Calculations on IrSSb in P2_1/c with TM yield a calculated energy band gap of 0.70 eV. Calculations on PtS2Cl6 in P-1 (at 2 GPa) with PET-OMat-S+D3(BJ) (machine-learned potential) yield a volume per atom of 22.5 Å³/atom. Calculations on Li2ScTe4Y in P2/m with LDA yield a bulk modulus K of 43 GPa. Calculations on RbNiO6I in P312 (at 3 GPa) with revTPSS yield a volume per atom of 14.8 Å³/atom.